DFT results

Calculations on NbAlC [P4/nmm] with BLYP (remark: doubtful: it includes the strain energy of another functional's geometry) yield an energy of formation of -0.29 eV/atom.
Calculations on Mg2Rh [P-62m] with DFT-HSE06 (remark: doubtful: it includes the strain energy of another functional's geometry) yield an energy of formation of -0.48 eV/atom.
In experiments on K2PtBr4 (P4/mmm), the formation enthalpy is -923.4 kJ/mol. With TPSS, we obtain for K2PtBr4 [P4/mmm] (remark: doubtful: it includes the strain energy of another functional's geometry) an energy of formation of -1.17 eV/atom.
With rVV10, we obtain for HfTiSnS6 [R3] an energy of formation of -1.15 eV/atom.
Calculations on Y3Se2S2 [C2/m] with BEEF-vdW (remark: doubtful: it includes the strain energy of another functional's geometry) yield an energy of formation of -2.04 eV/atom.
With DFT-HSE06, we obtain for Cs2PbBr4 [C2/m] an energy of formation of -1.60 eV/atom.
With r2SCAN+D3(BJ), we obtain for Cd3S2Te [Fdd2] (remark: doubtful: it includes the strain energy of another functional's geometry) an energy of formation of -0.72 eV/atom.
With r2SCAN+D3(BJ)-ATM, we obtain for SnSSe [C2/m] an energy of formation of -0.51 eV/atom.
Calculations on a sheet of Pt3TaTeSe7 [Pm] (1 layer) with r2SCAN+D3(BJ) yield an energy of formation of -0.40 eV/atom.
Calculations on HfVTa4Si4 [P4/m] with MACE-MPA-0 (machine-learned potential) yield an energy of formation of -0.57 eV/atom.
Calculations on FeCo4Ni3 [R3m] with DFT-PBEsol yield an energy of formation of 0.02 eV/atom.
Calculations on Ni5Cu7 [P3m1] with DFT (LDA) (remark: doubtful: it includes the strain energy of another functional's geometry) yield an energy of formation of 0.02 eV/atom.
Calculations on In4Al2P3SbAs2 [R3] with DFT-r2SCAN yield an energy of formation of -0.38 eV/atom.
Calculations on Li2TaO3 [C2/m] with LAK (remark: doubtful: it includes the strain energy of another functional's geometry) yield an energy of formation of -2.63 eV/atom.
With rVV10, we obtain for a sheet of MgB2F8 [C2/m] (1 layer) an energy of formation of -3.10 eV/atom.
Calculations on Fe8Co4Si3Ge [P-43m] with DFT-PBEsol yield an energy of formation of -0.36 eV/atom.
With vdW-DF, we obtain for a 2D sheet of In7GaSe8 [R3m] (1-layer) an energy of formation of -0.52 eV/atom.
With r2SCAN+D3(BJ), we obtain for GaInSe3 [Cmc2_1] an energy of formation of -0.69 eV/atom.
Calculations on CsCNSe [Pnma] with PET-MAD-S 1.6 (machine-learned potential) yield an energy of formation of -0.51 eV/atom.
Calculations on ZnCd3Se4 [Amm2] with DFT-r2SCAN yield an energy of formation of -0.72 eV/atom.
Calculations on TiSn2Pt2Se10 [C2/m] with rev-vdW-DF2 (remark: doubtful: it includes the strain energy of another functional's geometry) yield an energy of formation of -0.47 eV/atom.
With DFT-PBEsol, we obtain for Sr3STeSe [P2/m] an energy of formation of -1.96 eV/atom.
Calculations on ZrTeS4 [P2/m] with DFT (LDA) yield an energy of formation of -0.87 eV/atom.
With DFT-PBEsol, we obtain for Ti5TaCo6 [Cmmm] an energy of formation of -0.36 eV/atom.
Calculations on RuSn8 [P-62m] with DFT-HSE06 yield an energy of formation of 0.03 eV/atom.
With r2SCAN+SOC, we obtain for Mg6Pt2Ag [P-3m1] (remark: doubtful: it includes the strain energy of another functional's geometry) an energy of formation of -0.48 eV/atom.
With DFT-r2SCAN, we obtain for LaSnSe [I4/mmm] an energy of formation of -1.54 eV/atom.
With DFT-r2SCAN, we obtain for Y3RhPd2Ga3 [P-62m] an energy of formation of -0.93 eV/atom.
With vdW-DF-cx, we obtain for Y2PdAs2 [P6_3mc] (remark: doubtful: it includes the strain energy of another functional's geometry) an energy of formation of -1.37 eV/atom.
With PET-OMat-S (machine-learned potential), we obtain for Sc5Co4Cu [P4/mmm] an energy of formation of -0.35 eV/atom.
In the lab, CsHO (α) shows a formation enthalpy of -416.7 kJ/mol (298 K). Calculations on CsHO [Pnma] with r2SCAN+rVV10 yield an energy of formation of -1.47 eV/atom.
Calculations on RbAuS2 [P4/mbm] with PET-OMat-S (machine-learned potential) yield an energy of formation of -0.60 eV/atom.